DFT results

Al1 Rh5 Ti2 (Pbam, #55) was studied in r²SCAN, from the Fermi surface, where its mean plasma energy ħω_p equals 2.96 eV.
Ba1 Mg1 O2 (P3₁21, #152) was studied in DD-RSH-CAM with spin-orbit coupling, where its theoretical bandgap difference (lowest direct − fundamental, DD-RSH-CAM) equals 0.11 eV.
The (0001) surface of Bi4MgTe7 (P-3m1) was studied in r²SCAN+rVV10, where its E_surf equals 0.15 J/m^2.
Rh3 Sn2 Tb1 (P-3m1, #164) was studied in DFT-PBEsol (remark: 4f moments left out), where its net magnetic moment μ equals 0.00 μB per atom.
As4 O11 Ta2 (P-1, #2) was studied in DFT-r2SCAN, where its ρ equals 5.58 g/cm³, its decomposition energy (negative if stable) equals 36 meV atom⁻¹ and its crystal binding energy relative to isolated atoms equals 5.43 eV per atom.
Bi5 Ga2 O12 (C2/m, #12) was studied in DFT-r2SCAN, where its ρ equals 8.88 g/cm³, its decomposition energy (negative if stable) equals 58 meV atom⁻¹, its crystal binding energy relative to isolated atoms equals 4.02 eV per atom and its D(EF) equals 0.34 per eV per atom.
The (110) surface of dimorphite (As4S3) (Pnma) was studied in r²SCAN+rVV10, where its E_surf equals 0.17 J/m^2.
Within the study of a defect (r²SCAN, against HSE06's band edges), Ag on Sn's site in SnGe4Te4Se (R3m) is found to have a defect formation energy at mid-gap under the most favorable growth conditions of -0.20 eV.
Cd2 S4 Sn1 (I-42m, #121) was studied in DFT-r2SCAN, where its ρ equals 4.17 g/cm³, its decomposition energy (negative if stable) equals 33 meV atom⁻¹ and its crystal binding energy relative to isolated atoms equals 3.10 eV per atom.
Within r²SCAN+rVV10, the (11-2) surface plane of Ag2 S1 Se3 Sn1 Zn1 (Cm, #8) (remark: a learned potential puts a cut that couldn't be used 0.09 J/m² lower) is found to have an EA (semi-local DFT) of 5.09 eV and an ionization potential (semilocal DFT) of 5.38 eV.
Within DFT-r2SCAN, Sr32ScV7N32 (P1) is found to have a net magnetic moment μ of 0.03 μB per atom.
S1 Sc2 Se2 (C2/m, #12) was studied in DFT-HSE06, where its theoretical electronic band gap equals 1.45 eV.
Within r²SCAN+D4, Sb1 Se6 Te2 (C2/m, #12) is found to have a net magnetic moment μ of 0.00 μB per atom.
In4Se3S2 (C2/m) was studied in r²SCAN+rVV10 (remark: with most of the surface rearranged), where its Wulff shape elongation equals 1.32, its flatness of the equilibrium crystal habit equals 1.08, its surface area fraction of the dominant form on the equilibrium crystal shape equals 29 %, its weighted surface energy of the Wulff shape equals 0.352 J/m^2, its formation energy of a 5-nanometer particle equals -0.573 eV per atom and its equilibrium morphology sphericity equals 0.89.
The (001) surface plane of Au1 Ir17 La27 (P1, #1) was studied in DFT-r2SCAN, where its E_surf equals 0.84 J/m^2.
Within DFT-r2SCAN, Ag2 Al1 Ga1 O4 (P-3m1, #164) is found to have an energy separation to the next conduction band at the CBM of 2.04 eV, a minimum splitting between the top two valence bands near the VBM of 0.00 eV, a minimum eigenvalue of the hole effective-mass tensor of 1.82 m_e, a highest hole effective mass in any crystal direction of 3.20 m_e, an abs(Ev↑ − Ev↓) of 0.00 eV and a splitting between the top two valence bands at the VBM of 0.39 eV.